DFT results

mBEEF run on Ca₂RhGeSn (#12), neutral missing Rh atom, 30-atom cell, from the pure elements (remark: doubtful: it includes the strain energy of another functional's geometry) finished: formation energy E_f = 2.4 eV